Formula & Case & Functional & Remark & log10[k(100 °C)/s⁻¹] & log10[k(200 °C)/s⁻¹] & log10[k(300 °C)/s⁻¹] & log10[k(400 °C)/s⁻¹] \\
\hline
hydroxylated α-Al2O3(0001), with 15.3 bridging OH per nm² & reaction O-H* + O-Si(OEt)3* → (O)2Si(OEt)2* + EtOH (later ligand exchange; following O-H* + Si(OEt)4 → O-Si(OEt)3* + EtOH; the grafted Si is bonded to one O of the surface), 1.37 nm² cell & transition-state theory on ωB97M-V//r2SCAN+rVV10 & r2SCAN+rVV10 missed its lab check on barriers & -3.8 & -0.4 & 1.8 & 3.3 \\
amorphous SiO$_2$ with 4.1 OH/nm² & reaction O-H* + O-SiH3* → (O)2SiH2* + H2 (later ligand exchange; following O-H* + SiH3(NiPr2) → O-SiH3* + HNiPr2; the grafted Si is bonded to one O of the surface), 1.45 nm² cell & transition-state theory on rev-vdW-DF2//r2SCAN+rVV10 & r2SCAN+rVV10 missed its lab check on barriers; one patch of a glass that a learned potential made & -2.8 & 0.1 & 2.0 & 3.3 \\